DFT results

[r²SCAN] amorphous In-Ga-Zn oxide (In:Ga:Zn = 1:3:2), In atom (bonded to 4 O and 1 H; to 5 O without the defect; 1.98 Å from the defect) at an O vacancy holding one H (charge +1; as H on metal; the missing O was bonded to 2 In, 1 Ga and 1 Zn; nearest metals Ga at 1.7 Å, In at 2.1 Å, In at 2.6 Å, Zn at 2.6 Å and Ga at 3.7 Å) (remark: not checked against measurements; a learned potential made the glass; without the cell's charged background, about 0.2 eV higher per unit of positive charge; with the core hole its sign may differ): initial-state contribution to the In 1s binding energy shift from the average over In atoms in the defect-free film = 0.85 eV, In 1s binding energy shift in the initial-state approximation, relative to the same atom without the defect = 0.53 eV
[PBEsol on HSE06 geometries] ordered Hf0.5Zr0.5O2 (space group Pc, No. 7), La_Hf defect, polar orthorhombic phase, Hf and Zr in alternate (001) planes, charge 0, spin 1/2, about C1 symmetry, nucleus: La with 8 O at 2.22 to 3.03 Å, part of the defect, 4.7 Å from the atom with the most spin (remark: a lower, rearranged state exists; the defect's images may have set the spin's place; the isotropic part lacks core polarization): isotropic part of the ¹³⁹La hyperfine tensor = 27.8 MHz, anisotropic ¹³⁹La hyperfine coupling constant b (A∥ = a + 2b) = 23.3 MHz
[PBEsol (partly with r²SCAN force constants) + T-matrix and Boltzmann transport] hexagonal GaN, Cl_N defect, charge +2, no free-carrier scattering, averaged over directions (remark: the same calculation in r2SCAN missed its lab check on dopants that give free carriers; the defect's scattering is probably a little low): threshold defect concentration (10% decrease in lattice thermal conductivity κ_lat, 300 K) = 6.9e+18 per cm³, threshold defect concentration (50% decrease in lattice thermal conductivity κ_lat, 300 K) = 1.1e+20 per cm³
[ωB97M-V/SMD//B3LYP-D4] the fourth transition state in the aqueous cleavage of the Ge-O bond of Ge(OH)F2-OGe(OH)3 (a cluster model of GeO2) by OH⁻, 3 further explicit waters, etchant at 1 mol/L, associative path; at this point: Ge-O forms: Ge–O(leaving group) Wiberg bond index = 0.61, intrinsic atomic orbital (IAO) charge on the Ge center = 1.78 e, IAO atomic charge on the departing O atom = -0.96 e, Wiberg bond order (WBO) of the forming germanium–oxygen bond = 0.09
[r²SCAN+rVV10] WCl6 on am-SiO2 with a surface OH concentration of 4.1×10¹⁴ cm⁻², coverage 0.69 per nm², intact (remark: one small patch, and a learned potential made the glass; the surface is metastable, as it has a lower form): surface distortion energy = 0.13 eV, distortion energy of the adsorbate, E_dist,ads = 0.10 eV, interaction energy between the distorted adsorbate and distorted surface = -1.02 eV, E_ads,nl (nonlocal dispersion part of the adsorption energy) = -0.51 eV
[r²SCAN+rVV10 on r²SCAN geometries] Rh (space group Fm-3m, No. 225), decohesion at a (111) layer of aluminum atoms substituting for rhodium, 4.0 Al per nm² or 1 per 4 primitive cells of the plane, neutral cell, cut between atomic planes 2.19 Å apart (remark: the same calculation in r2SCAN missed its lab check): E_seg per Al atom (bulk → relaxed cleavage surface, negative values weaken cohesion) = -0.17 eV, change in relaxed work of separation ΔW_sep/W_sep,0 relative to the pure crystal = -2.0 %
[r²SCAN + Boltzmann transport with a constant mean free path] D022 TaPd3 (space group I4/mmm, No. 139), r2SCAN structure (remark: this method missed its lab check): effective carrier density derived from the magnitude of the averaged Hall coefficient at 295 K = 3.12 ×10²² cm⁻³, ratio of Hall mobility to mean free path (in nm) at 295 K = 1.34 cm2/V·s
[HSE06 on r²SCAN geometries] amorphous InZnO_x (In/Zn = 1/3), Zn atom (neighbours O at 1.93, 1.96, 2.16 and 2.30 Å; H at 1.63 Å; nearest metal Zn at 2.55 Å; 1.63 Å from the defect) at interstitial H (charge -1; as H on metal; nearest metals Zn at 1.6 Å, Zn at 1.8 Å, Zn at 1.8 Å, Zn at 2.5 Å and Zn at 3.3 Å) (remark: such values missed their lab check; a learned potential made the glass; usually not the lowest form at this charge; the sign means little, as η is near 1): ⁶⁷Zn quadrupole coupling constant (C_Q) = -23.8 MHz, EFG tensor asymmetry = 0.97
[transition-state theory on rev-vdW-DF2//r²SCAN+rVV10] hydroxylated monoclinic ZrO2(-111), with 4.5 bridging OH per nm², reaction [C4H8O]H* + Hf(NMe2)4 → [C4H8O]Hf(NMe2)3* + HNMe2 (Hf(NMe2)4 = tetrakis(dimethylamido)hafnium) at a full inhibitor layer of butanal (bound by butanal + H* → C4H9O*; 3.0 per nm²), 1.33 nm² cell, gas at 10 Pa (remark: not checked against measurements; from a constrained structure, not a true saddle; the top may be a constrained point on the way into the layer; with estimated vibrations): log10(net TOF / s⁻¹) at 150 °C, without competing reactions = -11.4, log10(net TOF / s⁻¹) at 250 °C, without competing reactions = -10.7, log10(net TOF / s⁻¹) at 350 °C, without competing reactions = -10.1
[r²SCAN ΔSCF on r²SCAN+rVV10 geometries] gaseous tert-butylhydrazine (tBuNHNH2), C atom (bonded to 3 H and C; one of 3 alike), isolated molecule: C 1s ionization potential (IP, relative to vacuum, aligned to one experimental line) = 290.21 eV, ΔBE(C 1s) vs. gas-phase CH4 (reference C bonded to 4 H) = -0.63 eV, C 1s BE shift, initial-state part (reference: C bonded to 4 H in gas-phase CH4) = 0.10 eV, final-state effect on the C 1s core-electron binding energy shift from C bonded to 4 H in gaseous CH4 = -0.73 eV
[r²SCAN+rVV10] amorphous HfO2 bearing 6.7 fluorine atoms per square nanometer, aniline adsorbed, 1.19 nm² cell (remark: not checked against measurements; includes a rearrangement of the surface; one patch of a glass that a learned potential made; the slab has a lower form): adsorption energy for molecular (undissociated) adsorption, negative if favourable = -1.55 eV
[r²SCAN-D4//ωB97X-D3(BJ)] gas-phase ion-pair formation e⁻ + AlH2(OEt) → AlH2⁻ + OEt⁺ (rearranged) + e⁻ (remark: not checked against measurements): thermochemical threshold at 0 K = 10.14 eV